DFT results

With HSE06, we obtain for an O vacancy with added NH near the interface of amorphous ZrO2 on amorphous Al2O3 (0.1 Å into the amorphous Al2O3 from interface 1) (remark: one site in one model) a net spin moment (charge state +2) of 0.00 μB. Calculations on a 4-atom Ta cluster on bare ZrN(100) (lowest flat-lying form) with r2SCAN+rVV10 yield a shortest Ta-Ta distance within the cluster of 2.64 Å, a shortest distance to a surface N atom of 2.04 Å, a net Bader charge on the cluster of 0.11 e, a net Hirshfeld spin moment on the cluster of 2.4 μB and an adhesion energy against the free cluster frozen in this shape (positive if bound) of 13.79 eV. Calculations on V_Ga near the interface of pseudomorphic Al0.5Ga0.5N on GaN(0001) (3.6-Å depth in GaN relative to interface 1, (0001) (Ga-polar) GaN face adjoining Al0.5Ga0.5N, bonded to 4 N atoms) with HSE06 (remark: one site in one model; a broken-symmetry spin state; this method missed its lab check) yield an effective correlation energy U (charge 0) of 0.69 eV. With RPBE at r2SCAN's lattice, we obtain for P on Te's site next to P on Te's site in zinc-blende CdTe (space group F-43m) (charge +1, C2v symmetry, local vibrational mode: the highest of 5, shared by the defect's P and P) a harmonic wavenumber (64-site cell, one k-point) of 451 cm-1.